First-principles data

1. PbCd3TeSSe2 (Cm): r2SCAN mean distance d_avg of the 4 nearest atoms from the Cd site 2.691 Å
2. ordered Hg0.5Cd0.5S (Cm): r2SCAN mean distance d_avg of the 4 nearest atoms from the Cd site 2.545 Å
3. MgCd2Se2Te (Cm): r2SCAN mean distance d_avg of the 4 nearest atoms from the Cd site 2.723 Å
4. MgCd3S2Te2 (Pm): r2SCAN mean distance d_avg of the 4 nearest atoms from the Cd site 2.682 Å
5. CdCu2GeTeSe3 (Cm): r2SCAN mean distance d_avg of the 4 nearest atoms from the Cd site 2.709 Å
6. K2SrCd2S4 (C2/m): HSE06 mean distance d_avg of the 4 nearest atoms from the Cd site 2.579 Å
7. Cu2CdSiSe2Te2 (C2): r2SCAN mean distance d_avg of the 4 nearest atoms from the Cd site 2.755 Å
8. CdGa2Se2Te2 (C2): PBEsol mean distance d_avg of the 4 nearest atoms from the Cd site 2.730 Å